DFT results

compound; symmetry; system; theory; remark; result
Ba3Li2Zn; P4/mmm; -; r2SCAN; -; "density of electronic states g(E) within roughly 0.2 eV on either side of the Fermi level 1.098 states/eV per atom; ħω_p (directional average) 2.857 eV; free-carrier plasma energy in the ab plane 2.824 eV; intraband plasma energy for polarisation parallel to the c axis 2.922 eV; ⟨ρλ⟩ (orientational average) 21.37 10⁻¹⁶ Ω m²; basal-plane ρλ 21.54 10⁻¹⁶ Ω m²"
Ag2AuIn; R3m, rhombohedral; in the Ag2ZnIn lattice; HSEsol; -; density of electronic states g(E) within roughly 0.2 eV on either side of the Fermi level 0.263 states/eV per atom
rock salt ZrO; -; -; PBEsol; -; "density of electronic states g(E) within roughly 0.2 eV on either side of the Fermi level 0.446 states/eV per atom; Fermi-surface average of vF 7.965 10⁵ m/s"
Pd2Fe7; P-31m, trigonal; in the Co2Fe7 lattice; HSEsol; -; "density of electronic states g(E) within roughly 0.2 eV on either side of the Fermi level 0.386 states/eV per atom; spin polarization near the Fermi level -58.99 %; maximum site-projected spin moment 2.848 μ_B"
FeB-type TiSi; Pnma; -; MGGAC; -; density of electronic states g(E) within roughly 0.2 eV on either side of the Fermi level 0.260 states/eV per atom
Si2CGe; P3m1, trigonal; +1.6% (0001) biaxial strain; r2SCAN; -; "density of electronic states g(E) within roughly 0.2 eV on either side of the Fermi level 0.160 states/eV per atom; Fermi-surface average of vF 4.165 10⁵ m/s; intraband plasma energy for polarisation parallel to the c axis 1.573 eV; ⟨ρλ⟩ (orientational average) 44.17 10⁻¹⁶ Ω m²; basal-plane ρλ 36.29 10⁻¹⁶ Ω m²; c-axis resistivity scaling figure of merit (ρ0λ) 78.07 10⁻¹⁶ Ω m²"
RuPt2Zn; I-4m2, tetragonal; -; HSE06; -; "density of electronic states g(E) within roughly 0.2 eV on either side of the Fermi level 0.418 states/eV per atom; Fermi-surface average of vF 3.217 10⁵ m/s"
Hf6Ga2C; P4/mmm, tetragonal; in the Ti6Ga2C lattice; LDA; -; density of electronic states g(E) within roughly 0.2 eV on either side of the Fermi level 0.610 states/eV per atom
V3Al; P4/mmm, tetragonal; -2.4% (100) biaxial strain; PBEsol; -; "density of electronic states g(E) within roughly 0.2 eV on either side of the Fermi level 0.779 states/eV per atom; Fermi-surface average of vF 2.651 10⁵ m/s; E(ε) − E(0) 13.48 meV per atom; mean biaxial stress (tension positive) -6.582 GPa"
Sr2Zn2GeSn; P-6m2; -; r2SCAN; -; density of electronic states g(E) within roughly 0.2 eV on either side of the Fermi level 0.215 states/eV per atom
Y2N; R-3m, rhombohedral; -; LDA (VWN); -; "density of electronic states g(E) within roughly 0.2 eV on either side of the Fermi level 0.899 states/eV per atom; Fermi-surface average of vF 2.724 10⁵ m/s"
Cu2As; Fm-3m, cubic; -; GAM; -; "density of electronic states g(E) within roughly 0.2 eV on either side of the Fermi level 0.417 states/eV per atom; Fermi-surface average of vF 7.560 10⁵ m/s; ħω_p (directional average) 6.347 eV; ⟨ρλ⟩ (orientational average) 9.670 10⁻¹⁶ Ω m²"
LaCu2Ge2; I4/mmm, tetragonal; -; HSE06; -; density of electronic states g(E) within roughly 0.2 eV on either side of the Fermi level 0.219 states/eV per atom
Pt3Rh; Cmmm, orthorhombic; -; AM05; -; "density of electronic states g(E) within roughly 0.2 eV on either side of the Fermi level 1.809 states/eV per atom; Fermi-surface average of vF 3.406 10⁵ m/s"
TiTa2W3; P4/mmm, tetragonal; -; LDA (VWN); -; density of electronic states g(E) within roughly 0.2 eV on either side of the Fermi level 1.061 states/eV per atom
MnTe2; P-3m1, trigonal; -; r²SCAN+rVV10; -; "density of electronic states g(E) within roughly 0.2 eV on either side of the Fermi level 0.398 states/eV per atom; Fermi-surface average of vF 6.281 10⁵ m/s; spin polarization near the Fermi level 65.67 %; Voigt–Reuss–Hill shear modulus 14.71 GPa; Young's modulus E in the Hill approximation 38.91 GPa; elastic tensor component C11 75.13 GPa"
Ba2CuO3; Immm, orthorhombic; [001] axis strained uniaxially by +1%; HSE03; -; "density of electronic states g(E) within roughly 0.2 eV on either side of the Fermi level 0.096 states/eV per atom; E(ε) − E(0) 0.613 meV per atom; σ_uniaxial (tensile > 0) 1.077 GPa"
NbIrCo2; P4/mmm; +1.6% biaxial strain in the (110) plane, other dimensions held; r2SCAN; -; "density of electronic states g(E) within roughly 0.2 eV on either side of the Fermi level 0.655 states/eV per atom; Fermi-surface average of vF 3.509 10⁵ m/s; ħω_p (directional average) 4.535 eV; ⟨ρλ⟩ (orientational average) 11.17 10⁻¹⁶ Ω m²; E(ε) − E(0) 13.11 meV per atom; mean biaxial stress (tension positive) 9.818 GPa"
VWCN; R-3m, rhombohedral; -; r2SCAN; -; density of electronic states g(E) within roughly 0.2 eV on either side of the Fermi level 0.504 states/eV per atom
TiTa3Si2; Fmm2, orthorhombic; -; BEEF-vdW; -; density of electronic states g(E) within roughly 0.2 eV on either side of the Fermi level 0.627 states/eV per atom
Zr3NiO; Cmcm, orthorhombic; +0.75% (010) biaxial strain; HLE17; -; density of electronic states g(E) within roughly 0.2 eV on either side of the Fermi level 0.742 states/eV per atom
Si2S3; R-3m, rhombohedral; -; rVV10; doubtful: it relaxed to a cell whose proportions differ from the given one's by over 8%; density of electronic states g(E) within roughly 0.2 eV on either side of the Fermi level 0.243 states/eV per atom
Ca3Cd; Pm-3m; -; r2SCAN; -; density of electronic states g(E) within roughly 0.2 eV on either side of the Fermi level 1.068 states/eV per atom
NbPd2Al; P4/mmm; at 2 GPa; HISS; -; "density of electronic states g(E) within roughly 0.2 eV on either side of the Fermi level 0.437 states/eV per atom; Fermi-surface average of vF 6.092 10⁵ m/s"
NbCu2; I4/mmm, tetragonal; in the NbPt2 lattice; HSEsol; -; "density of electronic states g(E) within roughly 0.2 eV on either side of the Fermi level 0.587 states/eV per atom; Fermi-surface average of vF 4.096 10⁵ m/s"
SrLaZr2O6; I-42m; -; r²SCAN-L; -; density of electronic states g(E) within roughly 0.2 eV on either side of the Fermi level 0.401 states/eV per atom
Nb4CN; Cmmm, orthorhombic; -; MS1; -; density of electronic states g(E) within roughly 0.2 eV on either side of the Fermi level 0.627 states/eV per atom
Sn2CuIn; P4/mmm, tetragonal; -; HSE03; -; density of electronic states g(E) within roughly 0.2 eV on either side of the Fermi level 0.335 states/eV per atom
CoPdP; P4/nmm, tetragonal; -; WC; -; density of electronic states g(E) within roughly 0.2 eV on either side of the Fermi level 0.256 states/eV per atom
AuO; P42/mmc; -; r²SCAN+D4; -; "density of electronic states g(E) within roughly 0.2 eV on either side of the Fermi level 0.354 states/eV per atom; Fermi-surface average of vF 4.301 10⁵ m/s"
Sc2SbSe; R-3m, rhombohedral; -; AM05; -; "density of electronic states g(E) within roughly 0.2 eV on either side of the Fermi level 0.484 states/eV per atom; Fermi-surface average of vF 4.829 10⁵ m/s"
ReRh2; Cmcm, orthorhombic; -; HSE06; -; density of electronic states g(E) within roughly 0.2 eV on either side of the Fermi level 0.450 states/eV per atom